First-principles data

formula  system  theory  remark  result
a 4-atom Rh cluster on bare monoclinic WO3(001)  lowest form found, unreacted with the surface  PBEsol  the same calculation in r2SCAN+rVV10 missed its lab check  binding energy per atom against isolated adatoms (positive if bound) 0.54 eV; energy per atom relative to the bulk metal 2.22 eV; binding energy per atom against free atoms (positive if bound) 4.46 eV; energy to split into adsorbed clusters of 2 and 2 atoms 1.99 eV
2-atom Nb cluster on TiN(111) terminated by a complete NH layer at the positions of the next N layer  minimum-energy configuration found, non-reacted with the surface  PBEsol  the same calculation in r2SCAN+rVV10 missed its lab check; rests on an intact structure that is metastable against reacting with the surface; an idealized termination  binding energy per atom against isolated adatoms (positive if bound) 0.15 eV; energy to detach one atom as an isolated adatom 0.30 eV; energy per atom relative to the bulk metal 1.80 eV
3-atom magnesium nucleus on the clean TiC(100) surface  minimum-energy configuration found, non-reacted with the surface  RPBE  the same calculation in r2SCAN+rVV10 missed its lab check  binding energy per atom against isolated adatoms (positive if bound) 0.47 eV; energy to detach one atom as an isolated adatom 0.76 eV; energy per atom relative to the bulk metal 0.40 eV; binding energy per atom against free atoms (positive if bound) 0.93 eV
5-atom Zn cluster on α-cristobalite SiO₂(101) with 4.9 F per 100 Å²  minimum-energy configuration found, non-reacted with the surface  PBEsol  the same calculation in r2SCAN+rVV10 missed its lab check; a larger cell may hold a lower, longer shape  binding energy per atom against isolated adatoms (positive if bound) 0.36 eV; energy to detach one atom as an isolated adatom 0.33 eV; energy per atom relative to the bulk metal 1.19 eV; binding energy per atom against free atoms (positive if bound) 0.40 eV; energy to split into adsorbed clusters of 3 and 2 atoms 1.17 eV
Mn2 cluster adsorbed on monolayer MoS₂  minimum-energy configuration found, non-reacted with the surface  rev-vdW-DF2  the same calculation in r2SCAN+rVV10 missed its lab check; rests on an intact structure that is metastable against reacting with the surface  binding energy per atom against isolated adatoms (positive if bound) 0.36 eV; energy to detach one atom as an isolated adatom 0.72 eV
cluster of 4 Ir atoms on Si(111) with each top Si atom bonded to one CH₃  minimum-energy configuration found, non-reacted with the surface  r2SCAN+rVV10  this method missed its lab check; may include a change of the surface itself; an atom lies within the surface; includes the cost of raising sunken adatoms to the surface; rests on an intact structure that is metastable against reacting with the surface  binding energy per atom against isolated adatoms (positive if bound) -2.01 eV; energy to detach one atom as an isolated adatom -0.63 eV
a 4-atom Bi cluster on hydroxylated α-Al2O3(0001), with 15.3 bridging OH per nm²  lowest form found, unreacted with the surface  r2SCAN+rVV10  this method missed its lab check  binding energy per atom against isolated adatoms (positive if bound) 1.86 eV; energy to detach one atom as an isolated adatom 2.97 eV; binding energy per atom against free atoms (positive if bound) 2.15 eV; energy to split into adsorbed clusters of 2 and 2 atoms 2.89 eV
a 4-atom Mn cluster on bare GaAs(110)  lowest form found, unreacted with the surface  r2SCAN+rVV10  this method missed its lab check; may include a change of the surface itself; an atom lies within the surface; rests on an intact structure that is metastable against reacting with the surface; its magnetic state differs between methods  binding energy per atom against isolated adatoms (positive if bound) 0.20 eV; binding energy per atom against free atoms (positive if bound) 2.53 eV; energy to split into adsorbed clusters of 2 and 2 atoms 0.43 eV
a 3-atom Zn cluster on θ-TaN(0001), with a full layer of NH in the places of the next N  lowest form found, unreacted with the surface  RPBE  the same calculation in r2SCAN+rVV10 missed its lab check; a cluster changed between flat and heaped in this method; an idealized termination  binding energy per atom against isolated adatoms (positive if bound) 0.04 eV; energy per atom relative to the bulk metal 0.70 eV; binding energy per atom against free atoms (positive if bound) 0.04 eV
2-atom platinum nucleus on the clean RuO₂(110) surface  minimum-energy configuration found, non-reacted with the surface  PBEsol  the same calculation in r2SCAN+rVV10 missed its lab check; the slab's magnetism may be an artefact  binding energy per atom against isolated adatoms (positive if bound) 0.83 eV; energy to detach one atom as an isolated adatom 1.66 eV; energy per atom relative to the bulk metal 1.91 eV
Bi6 cluster adsorbed on monolayer WS₂  minimum-energy configuration found, non-reacted with the surface  r2SCAN+rVV10  this method missed its lab check  binding energy per atom against isolated adatoms (positive if bound) 1.81 eV; energy to detach one atom as an isolated adatom 2.22 eV; binding energy per atom against free atoms (positive if bound) 2.09 eV; energy to split into adsorbed clusters of 4 and 2 atoms 1.40 eV; energy to split into adsorbed clusters of 3 and 3 atoms 2.41 eV
W 2-atom cluster on dimerized Ge(100)-(2×1) carrying a single H on every dimer atom  lowest-energy isomer located, incl. any surface reaction  HSE06+D3(BJ)//r2SCAN+rVV10  the same calculation in r2SCAN+rVV10 missed its lab check; an atom lies within the surface; includes the cost of raising sunken adatoms to the surface; it reacts with the surface, and a lower structure may well be missing  binding energy per atom against isolated adatoms (positive if bound) 0.27 eV
Nb2 cluster adsorbed on monolayer MoTe₂  minimum-energy configuration found, non-reacted with the surface  rev-vdW-DF2  the same calculation in r2SCAN+rVV10 missed its lab check; rests on an intact structure that is metastable against reacting with the surface; the flat form isn't level  binding energy per atom against isolated adatoms (positive if bound) 1.17 eV; energy to detach one atom as an isolated adatom 2.34 eV; energy per atom relative to the bulk metal 3.79 eV
Ta_5 cluster on β-Si₃N₄(101̄0) with 4.5 NH₂ and 4.5 NH groups per nm²  minimum-energy configuration found, non-reacted with the surface  rev-vdW-DF2  the same calculation in r2SCAN+rVV10 missed its lab check; may include a change of the surface itself; a much lower form may have been missed; rests on an intact structure that is metastable against reacting with the surface; the flat form may be barely stable, or a saddle; the flat form isn't level  binding energy per atom against isolated adatoms (positive if bound) 3.62 eV; energy to detach one atom as an isolated adatom 5.03 eV; energy per atom relative to the bulk metal 2.82 eV; binding energy per atom against free atoms (positive if bound) 5.44 eV; energy to split into adsorbed clusters of 3 and 2 atoms 5.88 eV
4-atom tantalum nucleus on the clean TaC(100) surface  minimum-energy configuration found, non-reacted with the surface  PBEsol  the same calculation in r2SCAN+rVV10 missed its lab check; the intact adatom is only metastable  binding energy per atom against isolated adatoms (positive if bound) 1.88 eV
5-atom indium cluster on the bare (110) surface of rutile TiO₂  minimum-energy configuration found, non-reacted with the surface  r2SCAN+rVV10  this method missed its lab check; a larger cell may hold a lower, longer shape; depends on the slab's thickness  binding energy per atom against isolated adatoms (positive if bound) -0.36 eV; energy to detach one atom as an isolated adatom -0.51 eV; binding energy per atom against free atoms (positive if bound) 2.36 eV; energy to split into adsorbed clusters of 3 and 2 atoms -0.68 eV
6-atom platinum nucleus on the clean NiAl(110) surface  minimum-energy configuration found, non-reacted with the surface  r2SCAN+rVV10  this method missed its lab check; a larger cell may hold a lower, longer shape  binding energy per atom against isolated adatoms (positive if bound) 0.24 eV; energy per atom relative to the bulk metal 0.17 eV; binding energy per atom against free atoms (positive if bound) 5.94 eV; energy to split into adsorbed clusters of 4 and 2 atoms 0.56 eV; energy to split into adsorbed clusters of 3 and 3 atoms 0.44 eV
3-atom magnesium nucleus on the clean ZrN(100) surface  minimum-energy configuration found, non-reacted with the surface  r2SCAN+rVV10  this method missed its lab check; the program warned about an electronic state  binding energy per atom against isolated adatoms (positive if bound) 0.31 eV; energy to detach one atom as an isolated adatom 0.48 eV; energy per atom relative to the bulk metal 0.23 eV; binding energy per atom against free atoms (positive if bound) 1.59 eV
4-atom aluminum nucleus on the clean GaN(101̄0) surface  minimum-energy configuration found, non-reacted with the surface  PBEsol  the same calculation in r2SCAN+rVV10 missed its lab check; the intact adatom is only metastable  binding energy per atom against isolated adatoms (positive if bound) 0.68 eV; energy to detach one atom as an isolated adatom 1.17 eV
Mn_5 on bare CoSi₂(111) terminated by a Si-Co-Si trilayer  minimum-energy configuration found, non-reacted with the surface  r2SCAN+rVV10  this method missed its lab check; the flat form isn't level  binding energy per atom against isolated adatoms (positive if bound) -0.85 eV; energy to detach one atom as an isolated adatom -1.69 eV; binding energy per atom against free atoms (positive if bound) 3.70 eV